Simulation summary

a-Ta2O5 with OH coverage of 4.7 nm⁻², surface O atom (bonded to Ta, and to Zr of the adsorbate; accepting an H bond from O; 1.2 Å below the adsorbate-free surface's top heavy atom) beside the adsorbed product of the step O-H* + Zr(NMe2)4 → O-Zr(NMe2)3* + HNMe2, 0.79 nm⁻² coverage by r²SCAN ΔSCF on r²SCAN+rVV10 geometries (remark: its lab check passed, but had no case like this; one small patch, and a learned potential made the glass; the surface is metastable, as it has a lower form; the product may have lower forms) -> O 1s binding energy (referenced to the vacuum level of the adsorbate-free surface, calibrated to one measured line) 534.64 eV, ΔEB(O 1s) relative to the substrate line -0.59 eV, O 1s CLS in the initial-state approximation, relative to the substrate peak -0.55 eV, O 1s final-state shift vs. the substrate line -0.04 eV
amorphous In-Ga oxide (In:Ga = 2:1), In atom (bonded to 5 O at 2.07 to 2.23 Å), defect-free, quenched sample 8 by HSE06 on r²SCAN geometries (remark: such values missed their lab check, which had only other elements; a learned potential made the glass; the sign means little, as η is near 1) -> ¹¹⁵In C_Q 154 MHz
nickel (Ni) (Fm-3m), unsupported 0.4-nm-thick nanosheet with (111) faces, made, 2 atomic layers thick, [1-21] transport direction, T = 300 K by DFT-PBEsol (remark: not checked against measurements) -> ballistic-limit G/W 8.39 G₀/nm, ballistic Landauer conductance per cross-sectional area G/A 1.63 ×10¹⁵ S/m², specific ballistic conductance (G/A) divided by its bulk value 0.857, conductivity relative to bulk at the same constant relaxation time 0.962, majority-spin fraction of the ballistic conductance 33 %
V_O defect in the vicinity of the interface between Al2O3 and the As-terminated (001) surface of In0.5Ga0.5As, 1.8 Å into the amorphous Al2O3 from interface 1, the upper As-terminated (001) face of In0.5Ga0.5As against Al2O3, at a site bonded to 4 Al, Fermi level at the VBM of In0.5Ga0.5As, against O2 molecules by DFT-r2SCAN (remark: one site in one model; not checked against measurements) -> E_f (q = 0) 6.52 eV, E_f (q = -1) 7.49 eV, E_f (q = -2) 8.27 eV
amorphous InGaZnO4 of low density (4.75 g/cm³), metal atom (of those within 4 Å) whose 1s level changes most at interstitial H (charge +1) by HSE06 ΔSCF on r²SCAN geometries (remark: not checked against measurements; a learned potential made the glass; without the cell's charged background, about 0.2 eV higher per unit of positive charge; some sites aren't minima in HSE06; some sites include a lasting rearrangement of the glass) -> mean Zn 2p core-level binding-energy shift over 12 Zn sites (relative to the Zn mean in the defect-free film) 0.40 eV, ΔEB(Zn 2p) relative to the Zn average in the defect-free film (minimum of 12 Zn sites) -0.21 eV, Zn 2p core-level shift (CLS) from the mean Zn 2p BE of the defect-free film, maximum across the 12 sites that are Zn 0.98 eV, Zn 2p XPS binding-energy shift from the element's average in the defect-free film (mean over the 5 sites 3-fold coordinated by O) 0.65 eV
the gas-phase protolysis SiH2Cl2 + HBr → SiHBrCl2 + H2 by PW6B95-D3(BJ)//ωB97X-D3(BJ) -> enthalpy change from reactants to products at 298 K -77.4 kJ/mol
surface reaction Si2Cl6* → SiCl2SiCl3* + Cl* over NiSi(111) (Ni/Si termination) at an iPr-dad coverage of 0.6 per nm², 1.54 nm² cell, iPr-dad: 1,4-diisopropyl-1,4-diazabutadiene by rev-vdW-DF2 -> dTS(Si-Cl), breaking bond 2.20 Å, imaginary frequency of the transition state (magnitude, rigid slab) 123 cm^-1, q_Bader(ads) at the TS -0.39 e, ZPE difference between transition state and initial state -0.03 eV
anti-aligned GeI2 bilayer in the AbC AcB registry, stacking sequence read from the bottom up, capital letters denote anions by optB86b-vdW (remark: not checked against measurements) -> valence-band maximum (VBM) vs. vacuum above the slab -5.906 eV, CB edge position vs. top vacuum level -3.850 eV
polar orthorhombic hafnium(IV) oxide (Pca2_1), Al atom occupying a Hf lattice site adjacent to H at an interstitial site, charge 0, C1 symmetry, local vibrational mode: the highest of 2, mainly a stretch of O-H by RPBE at r²SCAN's lattice (remark: rough, as the stretch pulls hard on its neighbours) -> harmonic vibrational frequency 3304 cm^-1
Cl_O in amorphous In-Zn oxide (In:Zn = 2:1), O site, host d(O–In) = 2.05, 2.10, 2.20, 2.34 Å, EF = E_CBM, μ = ½E(Cl2) and ½E(O2) by HSE06 (relaxed in HSE06) (remark: a learned potential made the glass; not checked against measurements; one site in one model) -> E_f (q = +1) 0.89 eV
freestanding (110)-oriented tetragonal ZrO2 (P42/nmc) thin film with a thickness of 2 cation layers, 3.6 × 3.6 × 5.2 Å cell setting, bare surfaces, lateral lattice parameters relaxed, areas from the unrelaxed slab by r²SCAN+rVV10 (remark: not checked against measurements; the film left that phase as it relaxed, and what it became depends on the search; the k-mesh can miss a band edge) -> ionization energy averaged over both surfaces 8.58 eV, electron affinity E_vac − EC (avg. of both sides) 3.50 eV, computed E_gap (counting any surface states) 5.08 eV
Si2N2O (amorphous, surface groups per nm²: 1.7 NH2, 3.4 OH, 3.4 NH), etch step (*N)(*O)2SiF + HF(g) + H2O(g) → (*N)(*O)SiF2 + *OH + H2O(g) (HF breaking the Si-O back bond, with H2O as the proton's relay), reacting Si with initial Si–F 1.59 Å, Si–O 1.62 and 1.62 Å and Si–N 1.70 Å, 1.62 Å bond cleaved, 1.18 nm² supercell by HSE06-D3(BJ)//r²SCAN+rVV10 (remark: not checked against measurements; one patch of a glass that a learned potential made; one site of one small amorphous model; the surface is metastable, as it has a lower form) -> E(slab with both reactants co-adsorbed) − E(slab) − ΣE(isolated molecules) -1.44 eV, rxn energy (sep. reactants → sep. products, best site found) -0.35 eV
amorphous In-Zn oxide (In:Zn = 1:5), O atom (bonded to 2 In and 2 Zn; 3.40 Å from the defect) at an O vacancy holding one H (charge -1; as H on metal; the missing O was bonded to 2 In and 2 Zn; nearest metals Zn at 1.8 Å, In at 2.3 Å, In at 2.4 Å, Zn at 2.7 Å and Zn at 3.6 Å) by HSE06 on r²SCAN geometries (remark: such values missed their lab check; a learned potential made the glass; it may ionize in a larger cell; metals trap two of the electrons, and in HSE06 such forms are almost never as stable as charge +1) -> oxygen-17 quadrupolar coupling C_Q -2.86 MHz
a shorted capacitor of wurtzite Al0.67Sc0.33N (0001) between Pt(111) electrodes, 8 cation planes thick, ordered alloy with zigzag chains of the rarer cation, fcc Pt strained to fit the film, abrupt single-domain model, with W in place of the metal of the electrode's first plane at its top interface by RPBE on r²SCAN+rVV10 geometries (remark: not checked against measurements; an electrode reconstructed; such voltages were far off in lab checks, mostly with the wrong sign) -> built-in voltage (ΦBn,top − ΦBn,bottom)/q at D = 0 -0.81 V
ordered Hf0.5Zr0.5O2 (P2_1), S atom occupying an O lattice site, ordered alloy structure, 2a position with a local environment of 2 Zr, 1 Hf and 1 O at distances averaging 2.21 Å, growth conditions minimizing the defect formation energy, μ − μ(element) = -0.11 eV for S and -2.95 eV for O by r²SCAN with HSE06 band edges (remark: an unsure finite-size correction; not checked against measurements) -> defect formation energy at the valence band maximum (q = +6) -7.06 eV
an O vacancy with added F near the interface of amorphous HfO2 on amorphous Al2O3, 0.9 Å into the amorphous HfO2 from interface 1 by DFT-r2SCAN (remark: one site in one model; shallow levels aren't counted) -> most stable charge state over the full EF range of the a-HfO2 bandgap 1 e